DFT results

Calculations on As substituting for Si at the Σ9 (221)[1-10] symmetric tilt grain boundary in diamond-cubic Si (charge +1, one solute atom per 1.33 nm²) with GGA-PBEsol (remark: not checked against measurements; no finite-size charge correction) yield a ΔE_seg for the most stable segregation site, bulk Si substitutional reference (negative = attractive) of -0.12 eV.